DFT results

a-InGaZnO4 cooled at a rate of 270 × 10¹² K/s, Zn atom (bonded to 4 O at 1.87 to 2.14 Å), no defects, quench #5 by r2SCAN (remark: such values missed their lab check; a learned potential made the glass) -> ⁶⁷Zn C_Q 30.2 MHz, electric field gradient asymmetry parameter 0.77